With PBEsol+U, we obtain for ordered MgP₀.₅As₁.₅ (#36) a V/N of 24.3 Å^3/atom.